{"formula": "tetragonal IrNi2Mn", "sg": "I-4m2", "xc": "DFT (r2SCAN)", "width of hyperbolic range [eV]": 0.00, "mean interband ε2 from 800 to 2500 nm": 70}
{"formula": "triclinic Pu2Ba3LiO9", "sg": "P1", "xc": "r2SCAN+U", "nearest neighbours (Pu–O) [Å]": 1.98, "nearest neighbours (Li–O) [Å]": 2.07, "nearest neighbours (Ba–O) [Å]": 2.78}
{"formula": "monoclinic Sc4Sb2AsP", "sg": "P2/m", "xc": "DFT (r2SCAN)", "bulk modulus [GPa]": 83}
{"formula": "Sc12Co6Bi", "sg": "Im-3", "xc": "DFT (r2SCAN)", "reflectance (450 nm) [%]": 55, "reflectance (550 nm) [%]": 54, "reflectance (633 nm) [%]": 54, "reflectance (650 nm) [%]": 54}
{"formula": "monoclinic In3V2Zr4C3", "sg": "C2/c", "xc": "DFT (r2SCAN)", "volume [Å³/atom]": 16.5}
{"formula": "Pd9Pt2Ag", "sg": "P4/mmm", "xc": "DFT (r2SCAN)", "plasma frequency [eV]": 5.22, "rms Fermi velocity [×10⁵ m/s]": 3.34, "resistivity times mean free path [×10⁻¹⁶ Ω m²]": 8.01, "lowest plasma frequency [eV]": 4.91, "highest plasma frequency [eV]": 5.37, "resistivity times mean free path along best axis [×10⁻¹⁶ Ω m²]": 7.51}
{"formula": "orthorhombic Al5Ga6Y", "sg": "Cmmm", "xc": "DFT (r2SCAN)", "electrons per atom (filled shells, Al 3p)": 1.9, "band centre from the Fermi level (filled shells, Al 3p) [eV]": -4.58}
{"formula": "rhombohedral NpY3K4S8", "sg": "R-3m", "xc": "r2SCAN+rVV10", "energy of formation [eV/atom]": -2.14}
{"formula": "Sr2WO5", "sg": "Pnma", "xc": "r2SCAN shifted to the HSE06 gap", "onset of direct absorption at 1 per μm [eV]": 4.43, "theoretical onset above band gap [eV]": 0.07, "onset of direct absorption at 10 per μm [eV]": 4.92, "direct absorption at 589 nm [per μm]": 0.00, "efficiency of an ideal solar cell 0.5 μm thick by direct absorption [%]": 0.0}
{"formula": "orthorhombic ZrAgBaF7", "sg": "Pnma", "xc": "DFT (r2SCAN)", "distance to the next valence band [eV]": 0.00}
{"formula": "SrCuF5", "sg": "C2/c", "xc": "DFT (r2SCAN)", "quadrupole coupling size (Cu) [MHz]": 44.5, "highest NQR line (Cu) [MHz]": 24.9}
{"formula": "orthorhombic Bi2InSr2", "sg": "Cmc21", "xc": "r2SCAN+rVV10", "states at Fermi level with spin-orbit coupling [per eV per atom]": 0.27}